Calculated properties

## AlCuSnTe$_{4}$ [I$\bar{4}$]
r2SCAN+SOC results
formation energy from the elements: -0.32 eV atom⁻¹